Computed values

Pb2Ge2S3Se [R-3m] | PET-OMAD-S (machine-learned potential) | elastic constant C44: 51.34 GPa | Poisson's ratio (Hill): 0.288 | longitudinal wave velocity of the polycrystalline aggregate: 3.834 km/s | transverse elastic wave velocity in the polycrystal: 2.093 km/s | θD from elastic constants: 244.9 K
InMnVH6 [P312] | r²SCAN (remark: doubtful: the cell isn't fully relaxed) | elastic constant C44: 13.85 GPa | highest spin moment of any atom: 1.379 μB | Poisson's ratio (Hill): 0.273 | longitudinal wave velocity of the polycrystalline aggregate: 3.675 km/s | transverse elastic wave velocity in the polycrystal: 2.055 km/s | θD from elastic constants: 306.4 K
NaInI4 [I-4] | GGA-PBEsol (remark: doubtful: it relaxed to a cell whose proportions differ from the given one's by over 8%) | elastic constant C44: 1.62 GPa
VIrMn [P63/mmc] | SevenNet-0 (machine-learned potential) | elastic constant C44: 25.61 GPa | Poisson's ratio (Hill): 0.377 | longitudinal wave velocity of the polycrystalline aggregate: 4.616 km/s | transverse elastic wave velocity in the polycrystal: 2.050 km/s | θD from elastic constants: 294.7 K
ScZn3AlO6 [R3m] | MACE-MPA-0 (machine-learned potential) | elastic constant C44: 43.36 GPa | Poisson's ratio (Hill): 0.342 | longitudinal wave velocity of the polycrystalline aggregate: 7.005 km/s | transverse elastic wave velocity in the polycrystal: 3.431 km/s | θD from elastic constants: 506.5 K
Na2SrPbBr6 [R3] | PET-OMAD-S (machine-learned potential) | elastic constant C44: 7.85 GPa | Poisson's ratio (Hill): 0.357 | longitudinal wave velocity of the polycrystalline aggregate: 2.546 km/s | transverse elastic wave velocity in the polycrystal: 1.199 km/s | θD from elastic constants: 125.4 K
Zr4PdAu [P4/mmm] | PET-OMat-S (machine-learned potential) | elastic constant C44: 61.71 GPa | Poisson's ratio (Hill): 0.346 | longitudinal wave velocity of the polycrystalline aggregate: 4.323 km/s | transverse elastic wave velocity in the polycrystal: 2.100 km/s | θD from elastic constants: 255.6 K
ScAgCuCd [F-43m] | HSE | elastic constant C44: 55.78 GPa | Poisson's ratio (Hill): 0.339
Nb3Cu2 [I4/mmm] | SevenNet-0 (machine-learned potential) (remark: doubtful: it relaxed to a cell whose proportions differ from the given one's by over 8%) | elastic constant C44: 24.49 GPa | Poisson's ratio (Hill): 0.468 | longitudinal wave velocity of the polycrystalline aggregate: 5.008 km/s | transverse elastic wave velocity in the polycrystal: 1.233 km/s | θD from elastic constants: 166.3 K
Cs2CaCdSb2 [P-4m2] | PET-OMAD-S (machine-learned potential) | elastic constant C44: 6.76 GPa | Poisson's ratio (Hill): 0.272 | longitudinal wave velocity of the polycrystalline aggregate: 2.544 km/s | transverse elastic wave velocity in the polycrystal: 1.423 km/s | θD from elastic constants: 140.7 K
AlPdNiIn [F-43m] | HSE | elastic constant C44: 41.40 GPa | Poisson's ratio (Hill): 0.400 | longitudinal wave velocity of the polycrystalline aggregate: 4.696 km/s | transverse elastic wave velocity in the polycrystal: 1.920 km/s | θD from elastic constants: 263.4 K
Au5AgGa [P4/mmm] | PET-OMAD-S (machine-learned potential) | elastic constant C44: 38.65 GPa | Poisson's ratio (Hill): 0.424 | longitudinal wave velocity of the polycrystalline aggregate: 3.198 km/s | transverse elastic wave velocity in the polycrystal: 1.162 km/s | θD from elastic constants: 151.5 K
AgZn2AlS4 [I-42m] | PET-MAD-S 1.6 (machine-learned potential) | elastic constant C44: 35.58 GPa | Γ-point frequency of the computational cell's topmost phonon branch: 435.9 cm^-1 | Poisson's ratio (Hill): 0.337 | longitudinal wave velocity of the polycrystalline aggregate: 5.105 km/s | transverse elastic wave velocity in the polycrystal: 2.534 km/s | θD from elastic constants: 309.8 K
NaLa2NbO6 [R3] | MACE-MPA-0 (machine-learned potential) | elastic constant C44: 35.78 GPa | Poisson's ratio (Hill): 0.231 | longitudinal wave velocity of the polycrystalline aggregate: 4.532 km/s | transverse elastic wave velocity in the polycrystal: 2.680 km/s | θD from elastic constants: 357.8 K
Sr2LiO2Br [R-3m] | SevenNet-l3i5 (machine-learned potential) | elastic constant C44: 13.34 GPa | Poisson's ratio (Hill): 0.323 | longitudinal wave velocity of the polycrystalline aggregate: 4.497 km/s | transverse elastic wave velocity in the polycrystal: 2.300 km/s | θD from elastic constants: 270.8 K
Zr2GeC [R-3m] | PET-MAD-S 1.6 (machine-learned potential) | elastic constant C44: 62.58 GPa | Poisson's ratio (Hill): 0.321 | longitudinal wave velocity of the polycrystalline aggregate: 5.886 km/s | transverse elastic wave velocity in the polycrystal: 3.025 km/s | θD from elastic constants: 395.7 K
Ni4ZnAs3 [P-6m2] | PET-OMat-S (machine-learned potential) | elastic constant C44: 60.95 GPa | Poisson's ratio (Hill): 0.375 | longitudinal wave velocity of the polycrystalline aggregate: 4.766 km/s | transverse elastic wave velocity in the polycrystal: 2.131 km/s | θD from elastic constants: 295.2 K
LaCu4Zn2 [I4/mmm] | PET-OMat-S (machine-learned potential) | elastic constant C44: 25.60 GPa | Poisson's ratio (Hill): 0.336 | longitudinal wave velocity of the polycrystalline aggregate: 4.084 km/s | transverse elastic wave velocity in the polycrystal: 2.031 km/s | θD from elastic constants: 270.5 K
Mg2SnGeN4 [I-4] | PET-MAD-S 1.6 (machine-learned potential) | elastic constant C44: 123.1 GPa | Poisson's ratio (Hill): 0.263 | longitudinal wave velocity of the polycrystalline aggregate: 7.146 km/s | transverse elastic wave velocity in the polycrystal: 4.052 km/s | θD from elastic constants: 572.6 K
Co4Ti3Ni [Im-3m] | GGA-PBEsol | elastic constant C44: 108.0 GPa | highest spin moment of any atom: 0.269 μB | Poisson's ratio (Hill): 0.376
ordered Mg0.4Zn0.6O [R3m] | rigid-ion Morse (force field) | elastic constant C44: 29.97 GPa | Poisson's ratio (Hill): 0.385 | longitudinal wave velocity of the polycrystalline aggregate: 6.364 km/s | transverse elastic wave velocity in the polycrystal: 2.753 km/s | θD from elastic constants: 406.3 K
Sr4MgTe5 [I4/mmm] | PET-OMat-S (machine-learned potential) | elastic constant C44: 15.43 GPa | Poisson's ratio (Hill): 0.245 | longitudinal wave velocity of the polycrystalline aggregate: 3.597 km/s | transverse elastic wave velocity in the polycrystal: 2.090 km/s | θD from elastic constants: 209.0 K
CaCdBr2 [R-3m] | HSE | elastic constant C44: -0.06 GPa
Be2HgZn3Te6 [P3m1] | MACE-MPA-0 (machine-learned potential) | elastic constant C44: 17.71 GPa | Poisson's ratio (Hill): 0.315 | longitudinal wave velocity of the polycrystalline aggregate: 3.715 km/s | transverse elastic wave velocity in the polycrystal: 1.931 km/s | θD from elastic constants: 210.6 K
Sr2PtSe [P4/mmm] | PET-MAD-S 1.6 (machine-learned potential) | elastic constant C44: 17.97 GPa | Poisson's ratio (Hill): 0.249 | longitudinal wave velocity of the polycrystalline aggregate: 3.567 km/s | transverse elastic wave velocity in the polycrystal: 2.061 km/s | θD from elastic constants: 219.9 K
Ga2GeS [I-42d] | PET-MAD-S 1.6 (machine-learned potential) | elastic constant C44: 39.72 GPa | Poisson's ratio (Hill): 0.285 | longitudinal wave velocity of the polycrystalline aggregate: 4.751 km/s | transverse elastic wave velocity in the polycrystal: 2.605 km/s | θD from elastic constants: 308.0 K
MgV2Ga4 [I4/mmm] | PET-OMAD-S (machine-learned potential) | elastic constant C44: 66.47 GPa | Poisson's ratio (Hill): 0.280
IrF3 [R-3c] | PET-OMAD-S (machine-learned potential) | elastic constant C44: 48.99 GPa | Poisson's ratio (Hill): 0.304 | longitudinal wave velocity of the polycrystalline aggregate: 3.369 km/s | transverse elastic wave velocity in the polycrystal: 1.786 km/s | θD from elastic constants: 259.1 K
ordered Ge0.5Si0.5S2 [I-4] | PET-OMAD-S (machine-learned potential) | elastic constant C44: 26.10 GPa | Poisson's ratio (Hill): 0.220 | longitudinal wave velocity of the polycrystalline aggregate: 4.282 km/s | transverse elastic wave velocity in the polycrystal: 2.567 km/s | θD from elastic constants: 298.8 K
GaAl4As3N2 [R3m] | PET-OMAD-S (machine-learned potential) | elastic constant C44: 37.19 GPa | Poisson's ratio (Hill): 0.325 | theoretical Vickers hardness (Hv, empirical model): 5.209 GPa | longitudinal wave velocity of the polycrystalline aggregate: 5.718 km/s | transverse elastic wave velocity in the polycrystal: 2.913 km/s | θD from elastic constants: 373.7 K
Cs2H6GeO6 [R-3] | SevenNet-l3i5 (machine-learned potential) (remark: doubtful: it relaxed to a cell whose proportions differ from the given one's by over 8%) | elastic constant C44: 3.97 GPa | Poisson's ratio (Hill): 0.341 | longitudinal wave velocity of the polycrystalline aggregate: 2.438 km/s | transverse elastic wave velocity in the polycrystal: 1.198 km/s | θD from elastic constants: 169.2 K
VPd7 [I4/mmm] | GFN1-xTB (tight binding) | elastic constant C44: 49.89 GPa | Poisson's ratio (Hill): 0.404 | longitudinal wave velocity of the polycrystalline aggregate: 4.071 km/s | transverse elastic wave velocity in the polycrystal: 1.638 km/s | θD from elastic constants: 224.6 K